Simulation summary

r²SCAN+rVV10 run on La2SbSe5 in Pbam finished: nearest neighbours (Sb–Se) = 2.76 Å, nearest neighbours (La–Se) = 3.01 Å
r²SCAN+rVV10 run on AcAgSeS in R-3m finished: nearest neighbours (Ag–Se) = 2.71 Å, nearest neighbours (Ac–S) = 2.87 Å